Simulation summary

compound & symmetry & case & functional & remark & result \\
\hline
Ga(CH₂)(CH₃)₂ + CHF₃ abstraction channel of the gas-phase Ga(CH₃)₃ + CF₃ reaction & - & - & ωB97X-D3(BJ) & - & Hirshfeld charge on the Ga in the first product 0.49 e; C-H distance (new bond in the second product) 1.10 Å; C-H Mayer bond order (new bond in the second product) 0.99; Hirshfeld charge on the C in the second product 0.21 e \\
the aqueous cleavage of the Ga-O bond of GaCl2(H2O)-OGa(OH)2(H2O) (a cluster model of Ga2O3) by HF2⁻ & - & 3 further explicit waters, etchant at 1 mol/L, a path on which the metal first binds the new group & ωB97M-V/SMD//B3LYP-D4 & this method missed its lab check; the change with temperature is unreliable; another path, with a much lower barrier, may be taken instead; the metal has fewer neighbors than in many solids, so may react far more easily than its film; the metal may hold too few waters; ωB97M-V's barriers on metals are below measured ones; forms with a further bridge, which can be much lower, were left out & Gibbs energy barrier at 80 °C (largest rise from the reactants or any minimum reached first) 30.7 kJ/mol; log10 of the Eyring rate per bond in s⁻¹ (80 °C, 1 mol/L of etchant) 8.3 \\
P/W₂N(001) (single adatom, clean surface, tetragonal β-Mo₂N structure type) & - & - & transition-state theory on RPBE with rev-vdW-DF2's prefactor & the same calculation in r2SCAN+rVV10 missed its lab check on barriers; the surface is metastable, as it has a lower form & rate per path of hopping in the second easiest direction (25 °C) 3.9e-26 s⁻¹; rate per path of hopping in the second easiest direction (100 °C) 1.8e-18 s⁻¹; rate per path of hopping in the second easiest direction (250 °C) 9.8e-10 s⁻¹; rate per path of hopping in the second easiest direction (400 °C) 6.9e-05 s⁻¹ \\
gallium nitride (GaN) & - & defect pair of Ge substituting for Ga and a missing N atom (Ge_Ga–V_N), total magnetic moment 0 μB for q = +2 and 1 μB for q = +1, metastable configuration at q = +1 & DD-r2SCAN & the pair isn't bound at some charges & mass-weighted displacement ΔQ between the charge states (+2/+1) 3.78 amu^½ Å; largest displacement of an atom between the charge states (+2/+1) 0.25 Å \\
gallium antimonide (GaSb) & F4̄3m, no. 216 & (111)[112̄] shear at a constant hydrostatic pressure of 8 GPa, other stress components relaxed, stress and strain relative to the hydrostatic state & r2SCAN meta-GGA & - & stiffness of the softest long-wavelength acoustic wave (at 17.5% shear strain) 5.8 GPa \\
clean Ru(0001) single-crystal surface & - & ordered monolayer of the amine C18H39N (R-NH2 → RNH2*, R = octadecyl), molecular coverage 3.97 nm⁻², 1 per periodic cell & BEEF-vdW on rev-vdW-DF2 geometries & not checked against measurements & reaction energy per molecule (from the uncoated surface and the gas, negative if favourable) -1.86 eV; work function of the uncoated surface 5.23 eV \\
Ir(111)-(2×2)-O (θ = 1/4, fcc sites) & - & Cl atom (bonded to In, and to Ir of the surface; one of 2 alike) of intact adsorbed InCl3, areal coverage of 0.98 per square nanometer & r2SCAN ΔSCF on r2SCAN+rVV10 geometries & not checked against measurements; partly dissociated, with a bond stretched by over 18% & core-level Cl 2p3/2 binding-energy shift (relative to Cl bonded to In in gaseous InCl3, after adding the adsorbate-free surface's work function) -2.78 eV; initial-state part of the Cl 2p3/2 shift (relative to Cl bonded to In in gaseous InCl3, after adding the adsorbate-free surface's work function) 0.10 eV; final-state (screening) part of the Cl 2p3/2 shift (relative to Cl bonded to In in gaseous InCl3, after adding the adsorbate-free surface's work function) -2.88 eV \\
monoclinic hafnium oxide & - & defect pair of N substituting for O and Sc substituting for Hf (N_O–Sc_Hf), charge +1, spin 1/2, on the O site with 3 Hf at a mean 2.08 Å, about C1 symmetry, nucleus: Sc with 6 O at 2.05 to 2.26 Å and 1 N at 2.13 Å, part of the defect, 2.13 Å from the atom with the most spin & PBEsol on HSE06 geometries & - & net spin on the atom (in its Voronoi cell) -0.001 electrons \\
t-Hf₀.₅Zr₀.₅O₂ (101) slab in vacuum (P42/nmc, 6 cation layers) & - & indexed on a 3.6 × 3.6 × 5.2 Å cell, Hf and Zr in alternate planes, with 2 H2O taken up on each face, doped with 1 Ge for Hf per 45 Å² cell, dopants in the outermost cation layer at the face with the higher vacuum level before doping & LDA on r2SCAN+rVV10 geometries & not checked against measurements; sensitive to the arrangement of H & change on doping in the vacuum-level step (face with the higher vacuum level before doping minus face with the lower vacuum level before doping) -0.16 eV \\
CaF2 & Fm-3m & Na on Ca's site next to Y on Ca's site, in its lowest form at each charge & DD-r2SCAN & not checked against measurements & transition level above valence band (+1/0) 2.85 eV; pressure coefficient of the transition level's height above the valence band (+1/0) -7 meV/GPa; pressure coefficient of the transition level's depth below the conduction band (+1/0) 78 meV/GPa \\
TiO2 & P42/mnm & rutile-type structure, in tension along [110], other stresses relaxed & r2SCAN meta-GGA & past the first instability in r2SCAN & transverse strain (perpendicular to the load and to [001], at 1% tensile strain) 0.1 %; transverse strain (perpendicular to the load and to [001], at 2.5% tensile strain) 0.3 %; transverse strain (perpendicular to the load and to [001], at 5% tensile strain) 0.5 %; transverse strain (perpendicular to the load and to [001], at 7.5% tensile strain) 0.8 %; transverse strain (perpendicular to the load and to [001], at 10% tensile strain) 1.1 %; transverse strain (perpendicular to the load and to [001], at 12.5% tensile strain) 1.4 % \\
amorphous Ga-Zn-O with Ga:Zn = 1:1 & - & O atom (bonded to 1 Ga and 2 Zn at 1.83 to 1.99 Å) (the higher in coupling of 2 such), defect-free, melt-quenched sample 7 & r2SCAN with semicore states & such values missed their lab check; a learned potential made the glass & quadrupole coupling C_Q of ¹⁷O 3.89 MHz \\
antipolar o-HfO₂ (Pbca) with 12.5% Y cation substitution compensated by 3.12% vacancies on the O sublattice & - & in-plane lattice fixed to the polar phase's (111) plane at 0% biaxial strain, most stable orientation of this phase, one Hf₂₈Y₄O₆₂ special quasirandom structure & HSE06 on r2SCAN+rVV10 geometries & not checked against measurements & highest filled level relative to the polar Pca21 film's (aligned at the anions) -0.07 eV; lowest empty level relative to the polar Pca21 film's (aligned at the anions) 0.00 eV \\
W in place of Si at the coincident-lattice interface between the Si-terminated (111) face of CoSi₂ and a graphene bilayer & - & interfacial area of 1.10 nm² per solute, 3:7 surface-cell matching, rotated 10.9°, strains of 0.1% and 0.1% applied to the graphene & rev-vdW-DF2 & not checked against measurements; an idealized interface, with no sites tried inside the graphene & segregation energy from a substitutional site in bulk CoSi2 (negative if bound) (most stable site) -0.20 eV \\
NH₂-terminated α-cristobalite SiO₂(101) at 4.9 NH₂ nm⁻² & - & etch step (*O)3SiF + HCl(g) → (*O)2SiClF + *OH (HCl breaking the Si-O back bond), 1.63 nm² supercell & HSE06-D3(BJ)//r2SCAN+rVV10 with a ωB97M-V cluster correction & r2SCAN+rVV10 missed its lab check on barriers; a proton is already shared or passed in the adsorbed state; the surface is metastable, as it has a lower form & activation barrier (from the adsorbed state) 1.69 eV \\
MoOCl₃ + Si₂Cl₆ → MoO(SiCl₃)Cl₂ + SiCl₄ (silylation, gas phase) & - & - & r2SCAN-D4//ωB97X-D3(BJ) & not checked against measurements & activation enthalpy at 298 K (from separated reactants, doublet path) 167.7 kJ/mol \\
polar orthorhombic (Pca21) HfO2 with Y on 6.25% of the cation sites and compensating vacancies on 1.56% of the O sites & - & (001) film at -1% biaxial strain, one quasi-random Hf30Y2O63 cell, uniform polarization reversal with the polar and spacer layers swapping roles & DFT-LDA & the same calculation in r2SCAN+rVV10 missed its lab check; real films switch at far lower fields & intrinsic coercive field from the path's steepest slope (forward) 13.6 MV/cm; intrinsic coercive field from the path's steepest slope (backward) 10.3 MV/cm \\
Zr segregated to the coincidence interface between Mo(110) and Ru(0001) & - & 1 solute per 1.05 nm², 15:16 surface unit cell match, twist angle 24.7°, Ru strain 3% and 0.9% & r2SCAN meta-GGA & this method missed its lab check; an idealized interface, with no sites tried inside the Ru & Rice-Wang change in the work of separation per solute atom (negative if embrittling) (solute on the Mo fracture surface) -0.58 eV; change in the work of separation per area (solute on the Mo fracture surface) -0.09 J/m² \\
IrO2 & P42/mnm & Rh on O's site & RPBE on r2SCAN geometries & not checked against measurements & solution energy (against bulk Rh and O2) 5.65 eV \\
amorphous In-Ga-Zn oxide (In:Ga:Zn = 2:3:1) & - & Ga atom (bonded to 4 O; 3.38 Å from the defect) at an O vacancy holding two H (charge +2; as one H on metal and a hydroxyl; the missing O was bonded to 2 In and 2 Ga; nearest metals Ga at 1.9 Å, Ga at 2.4 Å, In at 2.5 Å, In at 3.0 Å and In at 3.4 Å) & HSE06 on r2SCAN geometries & such values missed their lab check; a learned potential made the glass; the sign means little, as η is near 1 & quadrupole coupling C_Q of ⁷¹Ga -20.4 MHz \\
the reaction cyclo[CH2CH2CH2CHCH]* → cyclo[CH2CH2CHCHCH]* + H* on Al-terminated Ni2Al3(10-11) & - & - & harmonic transition-state theory on r2SCAN+rVV10//rev-vdW-DF2 & the same calculation in rev-vdW-DF2 missed its lab check on barriers & log10 of the forward rate constant in s⁻¹ (200 °C) 3.5; log10 of the forward rate constant in s⁻¹ (300 °C) 5.2; log10 of the forward rate constant in s⁻¹ (400 °C) 6.4; log10 of the backward rate constant in s⁻¹ (300 °C, per site at unit coverages) 4.2; log10 of the reaction probability per collision from the gas (300 °C) 0.0 \\
uncovered (111) face of copper & - & surface Cu atom (bonded to 9 Cu, and to Hf of the adsorbate; level with the adsorbate-free surface's top heavy atom; one of 2 alike) beside intact adsorbed Hf(OtBu)4, areal coverage of 0.67 per square nanometer & r2SCAN on r2SCAN+rVV10 geometries & - & Bader charge of Cu (ground state) -0.20 e; Bader charge of Cu (with the core hole, counting its charge) 0.27 e \\
ML MoS₂:Cl (Cl in place of S, 2.9 per nm²) & - & recoil ejection of MoCl from the surface, one trajectory at a recoil energy of 14.76 eV, collective outward-normal kick to MoCl including bridging ligands, 4 Mo-S, 1 Mo-Cl and 2 Cl-Mo surface bonds, Mo 1.90 Å below the highest atom, 1.40 nm² cell, 0 K & r2SCAN molecular dynamics & - & gain in potential energy (at 12.87 fs) 2.65 eV; gain in potential energy (at 25.24 fs) 4.69 eV; gain in potential energy (at 40.58 fs) 5.21 eV; gain in potential energy (at 60.83 fs) 6.54 eV; gain in potential energy (at 78.66 fs) 6.92 eV; gain in potential energy (at 100.09 fs) 7.31 eV \\
amorphous Ga-Zn oxide (Ga:Zn = 1:2) & - & Zn atom (bonded to 4 O; 2.90 Å from the defect) at interstitial H (charge +1; as a hydroxyl; nearest metals Zn at 2.3 Å, Zn at 2.5 Å, Ga at 2.6 Å, Zn at 2.8 Å and Zn at 2.9 Å) & r2SCAN meta-GGA & such values missed their lab check; a learned potential made the glass & quadrupole coupling C_Q of ⁶⁷Zn 24.6 MHz; field-gradient asymmetry η 0.43 \\
In-Ga-Zn oxide (amorphous, 1:3:6 metal atomic ratio) & - & In atom (bonded to 6 O; 3.09 Å from the defect) at an O vacancy (charge +2; the missing O was bonded to 2 Ga and 1 Zn; nearest metals Ga at 1.8 Å, Zn at 1.9 Å, Ga at 2.7 Å, In at 3.1 Å and Zn at 3.1 Å) & r2SCAN meta-GGA & such values missed their lab check, which had only other elements; a learned potential made the glass & quadrupole coupling C_Q of ¹¹⁵In 342 MHz; field-gradient asymmetry η 0.27 \\
single argon atom on a suspended single-layer 1H-WSe₂ membrane with one selenium atom missing from its upper side & - & at its minimum within the opening & r2SCAN+rVV10 & new bonds form within the sheet; an electronic state is unsure & height above the sheet's mid-plane 3.00 Å; lateral distance from the defect's centre 0.08 Å; Bader charge of Ar -0.01 e; shortest distance from the guest Ar to the sheet's Se 3.77 Å; shortest distance from the guest Ar to the sheet's W 4.43 Å; widening of the opening (mean in-plane move of the nearest Se atoms away from the guest) 0.20 Å \\
amorphous Ga-Zn-O with Ga:Zn = 5:1 & - & O atom (bonded to 3 Ga; 3.53 Å from the defect) at an O vacancy (charge +2; the missing O was bonded to 3 Ga; nearest metals Ga at 1.9 Å, Ga at 2.2 Å, Ga at 2.3 Å, Ga at 3.0 Å and Ga at 3.5 Å) & r2SCAN meta-GGA & such values missed their lab check; a learned potential made the glass & quadrupole coupling C_Q of ¹⁷O 3.93 MHz; field-gradient asymmetry η 0.87 \\
ordered Hf₀.₅Zr₀.₅O₂ & Pc, no. 7 & defect pair of Sc substituting for Hf and Si substituting for Hf (Sc_Hf–Si_Hf), polar orthorhombic phase, Hf and Zr in alternate (001) planes, charge 0, spin 1/2, about C1 symmetry, nucleus: Zr with 7 O at 2.01 to 2.50 Å, 2.5 Å from the atom with the most spin & r2SCAN on HSE06 geometries & a lower, rearranged state exists; the isotropic part is numerically unsure by about 3 MHz; the isotropic part lacks core polarization; in a test radical the isotropic part was over 25% off the all-electron value & isotropic ⁹¹Zr hyperfine coupling a 2.19 MHz \\
fluorinated α-Al2O3(0001), with 15.3 F per nm² & - & ligand transfer F* + BI3 → I* + BFI2, which hands I to a top Al atom (originally bonded to 3 O and 3 F), 1.37 nm² cell & HSE06-D3(BJ)//r2SCAN+rVV10 & not checked against measurements; a surface atom is also pulled from its site; the product has a lower form & reaction energy (from the separated reactants to the separated products) 2.09 eV; desorption energy of the gaseous product 0.63 eV \\
niobium trialuminide (NbAl₃) & I4/mmm, no. 139 & vacancy-mediated migration of Ag, Al-site species + V_Al pair, chemical-potential range cut off by elemental precipitation or spontaneous vacancies, stability against other compounds not imposed & PBEsol on r2SCAN geometries & the same calculation in r2SCAN missed its lab check; diffusion in real samples may be far faster & activation energy of diffusion with equilibrium vacancies (Nb-rich) 3.37 eV; activation energy of diffusion with equilibrium vacancies (Al-rich) 3.94 eV \\
C_ad on ScSi(010) (Sc termination) & - & axes c < a < b, 1.7 C atoms/nm², most stable site & rev-vdW-DF2 & - & largest displacement of a host atom 0.27 Å; strain energy of the host lattice 0.48 eV \\
glassy Ga₂O₃ & - & O atom (bonded to 3 Ga; 2.69 Å from the defect) at an O vacancy (charge 0; the missing O was bonded to 3 Ga; nearest metals Ga at 1.5 Å, Ga at 1.6 Å, Ga at 2.1 Å, Ga at 3.2 Å and Ga at 3.4 Å) & LAK on r2SCAN geometries & such values missed their lab check; a learned potential made the glass & quadrupole coupling C_Q of ¹⁷O 4.34 MHz \\